{"formula": "EuLi2GeS4", "sg": "I-42m", "case": "(100) facet, 6.5 Å thick", "xc": "HISS", "net magnetic moment [μB per atom]": 0.88}
{"formula": "Zr5Sc4", "sg": "I4/mmm", "case": "(101) facet, 8.1 Å thick", "xc": "LDA", "work function [eV]": 3.50}
{"formula": "LaFCl2", "sg": "Cmcm", "xc": "HSE06+D3", "calculated band gap [eV]": 6.03}
{"formula": "AgAu3Hg2O8", "sg": "P-1", "xc": "optB88-vdW", "remark": "doubtful: it includes the strain energy of another functional's geometry", "formation energy [eV per atom]": -0.41}
{"formula": "Ra2PdO3", "sg": "Immm", "case": "(001) surface, 6.7 Å film", "xc": "PBEsol", "surface energy [J/m²]": 0.42}
{"formula": "InGa5Sb6", "sg": "R3", "case": "neutral Sb vacancy (site 2 of 4), 24-atom cell, from the pure elements", "xc": "PBEsol", "formation energy [eV]": 2.73}
{"formula": "Mo2V3ZrN6", "sg": "P3m1", "xc": "mBEEF", "density of states within about 0.4 eV of the Fermi level [states/eV per atom]": 0.517}
{"formula": "PtPd2F9", "sg": "P321", "xc": "r2SCAN-L", "remark": "doubtful: it includes the strain energy of another functional's geometry", "energy of mixing from PdF3 and PtF3 in the P321 structure [meV/atom]": -17.59}